Simulation summary

Crystal, Space group, System, Functional, Remark, Result
Cu3AuO8, "Amm2, no. 38", at 4 GPa, PBE+D3(BJ), -, longest O bond length in the first coordination shell 2.040 Å; (V − V0)/V0 -6.880 %
ordered Cd0.5Zn0.5Te, "P-4m2, no. 115", +0.8% uniaxial strain along [001], GGA-PBE, -, hole eff. mass (directional harmonic avg.) 0.149 m_e; ΔE vs. the undeformed cell 0.154 meV/atom; uniaxial tensile stress (negative in compression) 0.249 GPa
FeOCl-type zirconium nitride bromide, -, -, PBE+D3(BJ), -, "calculated direct gap Eg,dir 1.808 eV"
ZrHfGe2O8, "I-4, no. 82", -, GGA-PBE, without LO-TO splitting, maximum zone-center phonon frequency (no LO-TO splitting) 744 cm⁻¹
NiPtGeSi, "Pm, no. 6", -2.4% biaxial strain in the (001) plane, PET-MAD-S 1.6 (machine-learned potential), -, ΔE vs. the undeformed cell 12.68 meV/atom; average of the two in-plane principal stresses (tension taken as positive) -6.038 GPa
lanthanum tantalate (LaTaO4), "P2/c, no. 13", -, GGA-PBE, -, cell parameter a 5.343 Å; length of lattice vector b 5.771 Å; c 5.511 Å; density 7.554 g/cm³; ⟨dNN⟩ 2.018 Å; lattice angle β of the conventional cell 96.77 deg
ordered Sc0.75In0.25N, "Cmmm, no. 65", -, GGA-PBEsol, -, mean atomic volume 11.6 Å^3/atom
sodium scandium tetrafluoride (NaScF4), "P-6, no. 174", +1% biaxial strain in the (11-20) plane, r²SCAN, doubtful, hole eff. mass (directional harmonic avg.) 5.963 m_e
TlScSe2, "R-3m, no. 166", -1.2% uniaxial strain along [0001], GGA-PBEsol, -, mean transverse strain ε_trans 0.374 %
PtIrGe2, "Pmn2_1, no. 31", at 3 GPa, rev-vdW-DF2, -, density of electronic states g(E) within roughly 0.2 eV on either side of the Fermi level 0.149 states/eV per atom
Mo3TiSe3Te5, "P3m1, no. 156", -3% biaxial strain in the (0001) plane, rev-vdW-DF2, -, mean atomic volume 22.8 Å^3/atom
chalcopyrite SnCdSb2, -, -0.75% biaxial strain in the (001) plane, r²SCAN, -, cell parameter a 6.521 Å; c 13.09 Å; density 5.665 g/cm³; ⟨dNN⟩ 2.823 Å; shortest bond length from Cd to its first coordination sphere 2.819 Å; longest Cd bond length in the first coordination shell 2.819 Å